Calculated properties

Within r2SCAN+rVV10, Ruddlesden–Popper NaLaTiO4 is found to have an energy relative to competing phases of 2 meV/atom. Within learned potential, on a structure that it relaxed and DFT didn't, Cu3 Si1 (001) (#59) is found to have a MLIP adsorption energy E_ads of C at the MLIP-relaxed geometry of 3.26 eV, an adsorption energy E_ads of CO (structure optimized and energy computed with a machine-learning interatomic potential) of -0.58 eV and an adsorption energy difference E_ads(C) − E_ads(CO) from MLIP relaxations of 3.84 eV. Within GGA-PBEsol, 20 µm of 3C-BP, doped to 3e15 cm⁻³ is found to have a mixing energy relative to the binary end members of 0.0 meV/atom. Be2 Ca1 Sb2 (#164) was studied in HSE, where its theoretical bandgap equals 0.8 eV. Within the study of a defect (r2SCAN, against HSE06's band edges), a N substitutional on O (N_O) in O3 Pb2 Rb2 (#199) is found to have a classical carrier capture barrier ΔE_b of 0.52 eV, a peak emission energy E_em of 1.07 eV and a defect formation energy E_f (E_F at midgap, most favorable chemical potentials) of 2.67 eV. Within r²SCAN, Ga4 Nb5 (11-22) (#193) is found to have a surface energy σ of 2.1 J/m². Ca1 Ge2 Ir2 (001) (#139) (same orientation, cut at a different position) was studied in r2SCAN+rVV10, where its surface energy σ equals 1.2 J/m². lithium-doped CuInSe2 containing 5 mol% CuGaSe2, with a dopant concentration of 10^15 cm⁻³, grown at 350 °C with anion and copper shares of 1 and 0.8 respectively was studied in HSE (33% exact exchange) defect energies with mass action, where its log10 p (cm^-3) equals 17.79, its log₁₀ of the charge carried by compensating defects in e per cm³ equals 12.97 and its dopant supersaturation equals -0.829 eV.